{"compound": "Hf3 S7 Se1 Sn1", "space_group": "P3m1", "method": "PET-OMat-S+D3(BJ) (machine-learned potential)", "arithmetic mean of the Voigt and Reuss shear moduli [GPa]": 27.29, "Hill Young's modulus EH [GPa]": 67.06, "elastic tensor component C11 [GPa]": 137.8, "elastic tensor component C12 [GPa]": 33.15, "elastic tensor component C13 [GPa]": 11.50, "elastic tensor component C33 [GPa]": 44.54}
{"compound": "Ge1 O6 Pb1 Se1", "space_group": "P312", "system": "on the lattice of PbGeTeO6", "method": "DFT (PBEsol)", "arithmetic mean of the Voigt and Reuss shear moduli [GPa]": 48.86, "Hill Young's modulus EH [GPa]": 122.9, "elastic tensor component C11 [GPa]": 206.7, "elastic tensor component C12 [GPa]": 73.54, "elastic tensor component C13 [GPa]": 37.01}
{"compound": "Ca2 Cl6 Pb1", "space_group": "P-31m", "system": "-1.5% biaxial strain in the (0001) plane", "method": "vdW-DF-cx", "energy difference ΔE with respect to the unstrained lattice [meV atom⁻¹]": 1.880, "average in-plane normal stress (+ tensile, − compressive) [GPa]": -0.700}
{"compound": "As2 Mg2 Sc1", "space_group": "P-3m1", "system": "-3% biaxial strain in the (10-10) plane, other dimensions held", "method": "HSE06+D3(BJ)", "computed band gap [eV]": 0.00}
{"compound": "calcium disulphide", "space_group": "P-3m1", "method": "r2SCAN+D3(BJ)", "V/N [Å3/atom]": 23.2}
{"compound": "NiWO4", "space_group": "P2/c", "system": "+2% biaxial strain in the (010) plane, other dimensions held", "method": "DFT (PBEsol)", "onset of the high-absorption region (α ≥ 10/μm) [eV]": 2.346, "spectral reflectance at 589 nm [%]": 28.02, "n(589 nm)": 3.236, "extinction coefficient at 589 nm": 0.199, "n(193 nm)": 1.732, "extinction coefficient at 193 nm": 1.160}
{"compound": "Al2 Ge1 Mn1 O6", "space_group": "R3", "system": "on the lattice of MnAl2SnO6", "method": "DFT (PBEsol)", "net magnetic moment μ [μ_B/atom]": 0.50}
{"compound": "Al3 S1 Se2", "space_group": "P3m1", "method": "rev-vdW-DF2", "K0 [GPa]": 32}
{"compound": "C1 Si3 Sn4", "space_group": "Amm2", "system": "+1% biaxial strain in the (001) plane", "method": "DFT (PBEsol)", "V/N [Å3/atom]": 24.2}
{"compound": "Cs2 F6 N1 Na1", "space_group": "Fm-3m", "system": "at 6 GPa", "method": "CHGNet 0.3.0 (machine-learned potential)", "V/N [Å3/atom]": 14.1}
{"compound": "C1 Mo3", "space_group": "Pnma", "method": "PET-OMat-S (machine-learned potential)", "K0 [GPa]": 278}
{"compound": "awaruite (Ni3Fe)", "method": "DFT (PBEsol)", "formation energy from the elements [eV/atom]": -0.08}
{"compound": "In1 P1 S2", "space_group": "R-3m", "method": "DFT (PBEsol)", "remark": "without LO-TO splitting", "highest Γ-point phonon frequency [1/cm]": 299}
{"compound": "V3MnGa2C2", "space_group": "P-3m1", "system": "P-3m1 order with 17% unlike pairs", "method": "WC", "density of states N(E) averaged over approximately EF ± 0.4 eV [states/eV per atom]": 0.568, "spin polarisation in the vicinity of the Fermi level [%]": 1.22, "largest atomic spin magnetic moment [Bohr magnetons]": 2.447}
{"compound": "Cr1 Ta8", "space_group": "I4/mmm", "method": "PET-OMat-S (machine-learned potential)", "elastic tensor component C44 [GPa]": 35.05, "Hill-averaged Poisson ratio": 0.403, "longitudinal acoustic velocity (polycrystalline average) [km/s]": 3.943, "transverse sound velocity vt of the polycrystalline aggregate [km/s]": 1.588, "Debye temperature from elastic wave velocities [K]": 205.9}
{"compound": "In6PBi2Sb3", "space_group": "Cm", "system": "+1% uniaxial strain along [001]", "method": "DFT (r2SCAN)", "lattice constant a [Å]": 23.97, "unit-cell parameter b [Å]": 4.590, "cell parameter along the c axis [Å]": 8.045, "ρ [g/cm³]": 5.995, "average nearest-neighbour interatomic distance [Å]": 2.765, "minimum first-shell coordination distance d_min of Sb [Å]": 2.811}
{"compound": "Gd2 In1 Pd6", "space_group": "P-3m1", "method": "EV93", "spin polarisation in the vicinity of the Fermi level [%]": -0.18, "largest atomic spin magnetic moment [Bohr magnetons]": 6.791}
{"compound": "Ni7 Pt1", "space_group": "P-6m2", "system": "-1.2% biaxial strain in the (0001) plane", "method": "DFT (PBEsol)", "density of states N(E) averaged over approximately EF ± 0.2 eV [states/eV per atom]": 1.814, "spin polarisation in the vicinity of the Fermi level [%]": -78.14, "largest atomic spin magnetic moment [Bohr magnetons]": 0.722, "energy difference ΔE with respect to the unstrained lattice [meV atom⁻¹]": 4.263, "average in-plane normal stress (+ tensile, − compressive) [GPa]": -5.694}
{"compound": "Fe6 N1", "space_group": "P-31m", "method": "OFR2", "computed band gap [eV]": 0.00}
{"compound": "Al3 Co3 Ni2 Ti2", "space_group": "P4mm", "system": "at 8 GPa", "method": "PET-OMat-S (machine-learned potential)", "V/N [Å3/atom]": 11.9}
{"compound": "Ba1 Nb1 O6 Sr1 Ta1", "space_group": "F-43m", "method": "DFT (LDA)", "V/N [Å3/atom]": 13.0}
{"compound": "Hf1 Pd1 S6 Zr1", "space_group": "P1", "system": "+2% biaxial strain in the (010) plane", "method": "HSE06+D3", "lattice constant a [Å]": 3.494, "unit-cell parameter b [Å]": 5.826, "cell parameter along the c axis [Å]": 10.09, "ρ [g/cm³]": 4.984, "average nearest-neighbour interatomic distance [Å]": 2.323, "minimum first-shell coordination distance d_min of Pd [Å]": 2.323}
{"compound": "Eu3 Ir4 Zn7", "space_group": "Immm", "method": "PBE+U", "lattice constant a [Å]": 4.320, "unit-cell parameter b [Å]": 10.02, "cell parameter along the c axis [Å]": 13.18}
{"compound": "La4GeAsTe2", "space_group": "P2/m", "method": "mBEEF", "remark": "doubtful: it includes the strain energy of another functional's geometry", "formation energy from the elements [eV/atom]": -1.61}